{"compound": "HfCaLi2F8", "space_group": "I-4", "system": "conduction-band electrons", "method": "r²SCAN+SOC", "remark": "The electrons are so heavy that they may hop rather than move in bands, which the calculation assumes", "900 K Seebeck coefficient when doped to 1e+18 carriers per cubic centimeter [μV/K]": -824, "900 K Seebeck coefficient when doped to 1e+19 carriers per cubic centimeter [μV/K]": -625, "900 K Seebeck coefficient when doped to 1e+20 carriers per cubic centimeter [μV/K]": -426, "900 K Seebeck coefficient when doped to 1e+21 carriers per cubic centimeter [μV/K]": -223}